First-principles data

Within HSE, interstitial Al in BiSbTe3 [P2/m] (an ordered alloy) (remark: this charge state isn't settled) is found to have a r<sub>min</sub>(Al–Te), charge state q = +3 of 2.56 Å and a r<sub>min</sub>(Al–Te), charge state q = +1 of 2.63 Å.